Computed values

bixbyite indium oxide (#206), Cr(In) center, charge +1, spin 1, on the In site with 6 O at a mean 2.19 Å, about C2 symmetry, nucleus: In with 6 O at 2.12 to 2.32 Å, 3.82 Å from the atom with the most spin, mean of 2 alike by r²SCAN on HSE06 geometries => e²Qq/h of ¹¹⁵In 202 MHz, atomic spin population (Voronoi partitioning) 0.002 electrons
IGZO (InGaZnO4) (#10), v(In)–Hf(In) complex, Ga and Zn ordered in rows, charge -1, spin 1/2, on the In site with 6 O at a mean 2.19 Å and the In site with 6 O at a mean 2.19 Å, about C1 symmetry, nucleus: In with 6 O at 2.14 to 2.22 Å, 5.07 Å from the atom with the most spin by PBEsol on HSE06 geometries (remark: the sign means little, as η is near 1) => e²Qq/h of ¹¹⁵In 150 MHz